Crystal; Space group; Case; Theory; Remark; Result
hexagonal CrSnO2; P6_3/mmc; -; PET-OMat-S (machine-learned potential); -; B0 131 GPa
tetragonal Au2Cu; I4/mmm; -; PET-OMAD-S (machine-learned potential); without LO-TO splitting; highest-frequency Γ mode without LO–TO splitting 199 cm⁻¹
rhombohedral Sc2MoGa3; R-3m; -; optB86b-vdW; -; N(E) within ~0.4 eV of EF 0.701 states/eV per atom
monoclinic Fr2Cs3RbH6; Cm; -; HSE06; -; mean atomic volume 33 Å3/atom
CaPtIn5; P4/mmm; -; LDA; -; formation energy per atom -0.5 eV/atom
hexagonal Sr2PdAl3; P-6m2; -; PBEsol; -; formation energy per atom -0.4 eV/atom
orthorhombic Li2Ga; Cmcm; -2% axial strain in the [010] direction; LDA; -; "N(E) within ~0.2 eV of EF 0.227 states/eV per atom; strain energy per atom 1.079 meV per atom; σ_uniaxial (tensile > 0) -1.194 GPa"
tetragonal ZrVW2; P4/mmm; using the NbVW2 cell parameters; optB88-vdW; -; "N(E) within ~0.2 eV of EF 1.134 states/eV per atom; mean magnitude of the group velocity on the Fermi surface 4.580 10⁵ m/s"